Calculated properties

Formula	Space group	System	expt.	Theory	Result
TiBe	Pm-3m	-	-	DFT-r2SCAN	density 3.76 g/cm³; energy above competing phases 27 meV/atom; cohesive energy 4.40 eV/atom; states at Fermi level 0.239 per eV per atom
NiGaSn	F-43m	-	-	DFT-PBEsol	density 8.02 g/cm³; energy above competing phases 37 meV/atom; states at Fermi level 0.34 per eV per atom
Ca3Al2O6	I4/mmm	-	Ca3Al2O6 (β, Pa-3): density = 3.04 g/cm³	DFT-r2SCAN	density 3.56 g/cm³; energy above competing phases 42 meV/atom; cohesive energy 6.02 eV/atom
C4N6	Cmce	-	-	r²SCAN+rVV10	density 1.65 g/cm³; energy above competing phases 711 meV/atom; cohesive energy 5.27 eV/atom
EuAl2S4	Fddd	-	-	DFT-r2SCAN	density 3.46 g/cm³; energy above competing phases -81 meV/atom; cohesive energy 4.70 eV/atom
TlAsO4	I41/a	-	-	r²SCAN+rVV10	density 8.17 g/cm³; energy above competing phases -37 meV/atom; cohesive energy 3.96 eV/atom
tarapacaite (K2CrO4)	-	ISPIN = 1	K2CrO4 (tarapacaite, Pnma): density = 2.74 g/cm³ (synthetic)	r²SCAN+U	density 2.79 g/cm³
CuSnSbTe3	R3m	ISPIN = 1	-	r²SCAN+rVV10	density 6.48 g/cm³; cohesive energy 3.11 eV/atom
Mg5SeS4	C2/m	-	-	DFT-r2SCAN	density 3.00 g/cm³; energy above competing phases 10 meV/atom; cohesive energy 3.92 eV/atom
Sr3Al3Ge2SbO14	P321	-	-	DFT-r2SCAN	density 4.59 g/cm³; energy above competing phases -26 meV/atom; cohesive energy 5.65 eV/atom
SrTi2Bi2O	P4/mmm	-	-	DFT-PBEsol	density 7.65 g/cm³; energy above competing phases 46 meV/atom; states at Fermi level 0.60 per eV per atom
Sc2MgHf	P4/mmm	-	-	DFT-r2SCAN	density 5.20 g/cm³; energy above competing phases 7 meV/atom; cohesive energy 4.06 eV/atom; states at Fermi level 0.87 per eV per atom